Compound & Space group & Theory & Remark & Incompressibility [GPa] \\
\hline
FeSrOTe & Cmcm, #63 & CHGNet 0.3.0 (machine-learned potential) & doubtful: it relaxed to a cell whose proportions differ from the given one's by over 8% & 35 \\